First-principles data

triclinic C₁₃H₁₉NO₂ (space group #2) by r2SCAN+rVV10 → electron mass (along a) 3.0 m_e, electron mass (at 6° from b) 33 m_e
orthorhombic CaCuScSeS₂ (space group #63) by r2SCAN meta-GGA → electron mass (along a) 0.46 m_e, electron mass (along c) 1.7 m_e, electron mass (along b) 2.5 m_e
triclinic NaI·2H₂O (space group #2) by r2SCAN+rVV10 → electron mass (at 13° from a) 0.36 m_e, electron mass (at 8° from the normal to the ab plane) 0.40 m_e, electron mass (at 13° from b) 0.44 m_e
triclinic C₁₆H₂₂O₂ (space group #2) by r2SCAN+rVV10 → electron mass (along b) 3.4 m_e, electron mass (at 10° from the normal to the ab plane) 26 m_e
monoclinic CaMnF₆ (space group #12) by r2SCAN+U → electron mass (along b) 4.5 m_e, electron mass (along c) 5.0 m_e, electron mass (normal to the bc plane) 10 m_e
SrCa3Br8 (space group R-3m) by r2SCAN+rVV10 → electron mass (in the ab plane) 0.76 m_e, electron mass (along c) 1.1 m_e
monoclinic LiRa₃IrO₆ (space group #15) by r2SCAN meta-GGA → electron mass (at 2° from the normal to the ab plane) 5.4 m_e, electron mass (along b) 17 m_e, electron mass (at 2° from a) 22 m_e
triclinic Li₂CdFeF₆ (space group #1) by r2SCAN+U → electron mass (at 13° from c) 0.57 m_e, electron mass (at 24° from a) 0.58 m_e, electron mass (at 13° from the normal to the ac plane) 0.59 m_e
monoclinic NaLiGaBr₃ (space group #11) by r2SCAN+rVV10 → electron mass (along b) 0.42 m_e, electron mass (at 2° from [101]) 0.59 m_e, electron mass (at 3° from [10−1]) 3.1 m_e
monoclinic Li₃Pb₂NpS₆ (space group #12) by r2SCAN meta-GGA → electron mass (along a) 8.1 m_e, electron mass (along b) 37 m_e
K2LiTl3Cl6 (space group C2/m) by r2SCAN+rVV10 → electron mass (at 6° from [10−1]) 0.59 m_e, electron mass (along b) 0.84 m_e, electron mass (at 5° from [101]) 1.2 m_e
monoclinic K₃Ca(PO₄)₂ (space group #12) by r2SCAN meta-GGA → electron mass (at 6° from [101]) 0.91 m_e, electron mass (at 11° from [10−1]) 8.8 m_e, electron mass (along b) 8.9 m_e
monoclinic MnGa₄O₈ (space group #12) by r2SCAN+U → electron mass (along b) 3.2 m_e, electron mass (at 4° from a) 43 m_e
CeYAsO2 (space group I4mm) by r2SCAN meta-GGA → electron mass (in the ab plane) 10 m_e, electron mass (along c) 15 m_e
trigonal K₃SrMg₂Cl₉ (space group #164) by r2SCAN+rVV10 → electron mass (in the ab plane) 0.48 m_e, electron mass (along c) 0.43 m_e
triclinic MnGa₂Te₃S (space group #1) by r2SCAN+rVV10 → electron mass (at 12° from [1−1−1]) 0.47 m_e, electron mass (at 5° from [111]) 0.77 m_e, electron mass (at 17° from [1−11]) 0.84 m_e
rhombohedral CsScSe₂ (space group #166) by r2SCAN+rVV10 → electron mass (in the ab plane) 0.52 m_e, electron mass (along c) 0.69 m_e
tetragonal Nb₂Ir₂GaSb (space group #122) by r2SCAN meta-GGA → electron mass (in the ab plane) 0.26 m_e, electron mass (along c) 0.55 m_e
SiC (space group P42/mnm) by r2SCAN meta-GGA → electron mass (in the ab plane) 0.34 m_e, electron mass (along c) 0.45 m_e [measured: SiC (4H, P63mc): electron mass = 0.29 m_e (along c, axially averaged analysis, ODCR); SiC (6H, P63mc): electron mass = 0.42 m_e (in the basal plane)]
trigonal Rb₃TlCr₂O₈ (space group #164) by r2SCAN meta-GGA → electron mass (in the ab plane) 4.3 m_e, electron mass (along c) 6.8 m_e
La2AgP2O (space group C2/m) by r2SCAN meta-GGA → electron mass (at 17° from the normal to the ab plane) 0.24 m_e, electron mass (along b) 0.51 m_e, electron mass (at 17° from a) 2.1 m_e
RbCmSe2 (space group R-3m) by r2SCAN+rVV10 → electron mass (in the ab plane) 0.58 m_e, electron mass (along c) 0.87 m_e
C15H18N4O2 (space group P-1) by r2SCAN+rVV10 → electron mass (at 11° from [10−1]) 5.8 m_e, electron mass (at 14° from [101]) 7.0 m_e, electron mass (at 12° from the normal to the ac plane) 29 m_e
rhombohedral BaZnCr₂O₈ (space group #148) by r2SCAN meta-GGA → electron mass (in the ab plane) 4.3 m_e, electron mass (along c) 40 m_e
Rb3AuSi4 (space group Pmmn) by r2SCAN meta-GGA → electron mass (along c) 0.36 m_e, electron mass (along a) 0.65 m_e, electron mass (along b) 1.2 m_e
orthorhombic C₁₀H₁₀Br₂CdN₂ (space group #58) by r2SCAN+rVV10 → electron mass (along c) 1.8 m_e, electron mass (along a) 13 m_e, electron mass (along b) 21 m_e
rhombohedral Li₂FePuO₆ (space group #146) by r2SCAN+U → electron mass (in the ab plane) 2.8 m_e, electron mass (along c) 2.5 m_e
orthorhombic Y₂GeNbN₅ (space group #36) by r2SCAN meta-GGA → electron mass (along a) 0.22 m_e, electron mass (along c) 0.88 m_e, electron mass (along b) 1.3 m_e
orthorhombic Ti₇Sn₃O₂₀ (space group #65) by r2SCAN meta-GGA → electron mass (along c) 0.73 m_e, electron mass (along a) 1.2 m_e, electron mass (along b) 3.1 m_e
monoclinic SbOF (space group #11) by r2SCAN+rVV10 → electron mass (along a) 0.49 m_e, electron mass (normal to the ab plane) 2.5 m_e, electron mass (along b) 4.0 m_e
trigonal Ra₃Te₂Se (space group #164) by r2SCAN+rVV10 → electron mass (in the ab plane) 0.41 m_e, electron mass (along c) 0.42 m_e
tetragonal Rb₂BaPu₂O₇ (space group #139) by r2SCAN meta-GGA → electron mass (in the ab plane) 44 m_e